DFT results

BaPd2Sb2 (space group #139), uniaxially strained by +3.6% along [100], zero transverse strain
functional: PBEsol+DMFT
largest long-lived d-shell local moment in the paramagnetic state: 0.016 μB
max. d-shell μ_inst: 0.652 μB
quasi-particle mass in units of the bare band mass: 1.015

Y2WCo2 (space group #71)
functional: PBEsol+DMFT
largest long-lived d-shell local moment in the paramagnetic state: 0.127 μB
max. d-shell μ_inst: 1.453 μB
quasi-particle mass in units of the bare band mass: 1.152

HfTiGe2O8 (space group #82), (001) biaxial strain, ε = +0.8%
functional: PBEsol+DMFT
largest long-lived d-shell local moment in the paramagnetic state: 0.025 μB
max. d-shell μ_inst: 1.147 μB

Fe5Pb (space group Cmmm)
functional: PBEsol+DMFT
largest long-lived d-shell local moment in the paramagnetic state: 2.376 μB
max. d-shell μ_inst: 2.652 μB

Mn2Co21B6 (space group #225)
functional: PBEsol+DMFT
largest long-lived d-shell local moment in the paramagnetic state: 3.403 μB
max. d-shell μ_inst: 3.616 μB

MnPd5 (space group #38)
functional: PBEsol+DMFT
largest long-lived d-shell local moment in the paramagnetic state: 4.138 μB
max. d-shell μ_inst: 4.212 μB

Ti2CoAl5 (space group P4/mmm), at 1.5 GPa
functional: PBEsol+DMFT
largest long-lived d-shell local moment in the paramagnetic state: 0.476 μB
max. d-shell μ_inst: 1.647 μB
quasi-particle mass in units of the bare band mass: 1.433

WFeRu6 (space group #123), +1.12% shear deformation between [001] and [110]
functional: PBEsol+DMFT
remark: not the ground state
largest long-lived d-shell local moment in the paramagnetic state: 1.192 μB
max. d-shell μ_inst: 2.163 μB
quasi-particle mass in units of the bare band mass: 1.633